Computed values

At the AM05 level, an Au_Zn center in BaZnSn₂ in C2/c, No. 15 (sublattice concentration 1/8) (remark: doubtful: it includes the strain energy of another functional's geometry) shows a substitution energy of -0.54 eV.
At the r2SCAN+D4 level, InGaSe₂ in C2/m, No. 12 (remark: doubtful: it includes the strain energy of another functional's geometry) shows a formation energy of -0.65 eV per atom.
At the vdW-DF3-opt2 level, a Zn_Sn center in Cu₅Sn in F4̄3m, No. 216 (sublattice concentration 1/4) shows a density of states within about 0.4 eV of the Fermi level of 0.380 states/eV per atom.
According to MVS, CsAlSe₂(001) surface in C2/c, No. 15 (22.2 Å thick layer) has an ionization potential of 5.55 eV.
At the PBEsol level, manganese aluminum in Pm3̄m, No. 221 shows a density of states within about 0.4 eV of the Fermi level of 0.981 states/eV per atom, a spin polarisation near the Fermi level of -76.19 % and a largest spin moment on one atom of 1.830 μB. As measured, MnAl (τ, P4/mmm) has an ordered moment of 1.94 μB (for Mn).
At the r2SCAN level, lithium cadmium borate in P1̄, No. 2 shows a formation energy of -2.15 eV per atom.
According to PBEsol, a neutral Ag_In center in Ni₄AgIn in F4̄3m, No. 216 (24-atom simulation cell, with respect to the elemental phases) (remark: doubtful) has a formation energy of 0.85 eV.
At the HSE06 level, a neutral Hᵢ center in Ga₅NPAs₃ in Cm, No. 8 (30-atom simulation cell, with respect to the elemental phases) (remark: doubtful: it includes the strain energy of another functional's geometry) shows a formation energy of -0.10 eV.
At the TM level, Cu₈In(110) surface in I4/mmm, No. 139 (11.0 Å thick layer) shows a work function of 4.53 eV.
At the r2SCAN+D3(BJ) level, In substituting for Zn in Cu2ZnSiS4 in Pmn21 (1 in 4) shows a substitution energy of 1.71 eV.
At the PBEsol level, a Te_P center in YNiP₂ in I4̄m2, No. 119 (sublattice concentration 1/18) shows a substitution energy of 1.11 eV.
At the LDA level, CaSO in Imm2, No. 44 (remark: doubtful: the cell and its end members may not have kept one structure) shows an energy of mixing from CaO2 and CaS2 in the Immm structure of -88.23 meV/atom.